compound	case	functional	remark	q_IAO(Al) in the ground state [e]
Al0.25Ga0.75N with SiO2 films on its polar faces	Al atom (bonded to 4 N at 1.89 to 1.92 Å; 5.9 Å into the Al0.25Ga0.75N from the interface at the metal face (0001) of Al0.25Ga0.75N) in a stack	HSE06	one small model of the interface	1.07
amorphous Al2O3 on amorphous InGaZn4O7	Al atom (bonded to 5 O at 1.82 to 1.97 Å; 2.6 Å from the defect's centre; 1.9 Å into the amorphous Al2O3 from the interface) at interstitial H (charge +1; 1.1 Å into the amorphous Al2O3 from the interface) in a stack	HSE06	one small model of the interface	1.31
Al2O3 on indium-terminated (001) InAs	Al atom (bonded to 4 O at 1.71 to 1.85 Å; 4.4 Å into the amorphous Al2O3 from the interface) in a stack	HSE06	one small model of the interface	1.37
amorphous Al2O3 on SnO(001)	Al atom (bonded to 6 O at 1.83 to 1.99 Å; 2.6 Å into the amorphous Al2O3 from the interface) in a stack	HSE06 on HSE06+D3(BJ) geometries	one small model of the interface	1.28
Al2O3 on arsenic-terminated (001) GaAs	Al atom (bonded to 2 O at 1.76 to 1.86 Å and 2 As at 2.41 to 2.47 Å; 0.3 Å into the amorphous Al2O3 from the interface) in a stack	HSE06	one small model of the interface	0.83
amorphous Al2O3 on an amorphous In3GaZn2O8 substrate	Al atom (bonded to 4 O at 1.77 to 1.91 Å and 1 N at 1.99 Å; bonded to the added N; 5.1 Å into the amorphous Al2O3 from the interface) at an O vacancy with added N (charge -1; 5.3 Å into the amorphous Al2O3 from the interface) in a stack	HSE06	one small model of the interface	1.30
(0001) GaN capped with Al2O3	Al atom (bonded to 4 O at 1.70 to 1.78 Å; 4.8 Å into the amorphous Al2O3 from the interface at the N face (000-1) of GaN) in a stack	HSE06	one small model of the interface; the glass has partly ordered	1.37
amorphous Al2O3 on an amorphous InGaZnO4 substrate	Al atom (bonded to 5 O at 1.74 to 1.98 Å; 2.2 Å from the defect's centre; 2.9 Å into the amorphous Al2O3 from the interface) at an O vacancy (charge +2; 5.1 Å into the amorphous Al2O3 from the interface) in a stack	HSE06	one small model of the interface; includes a wider rearrangement of the stack	1.31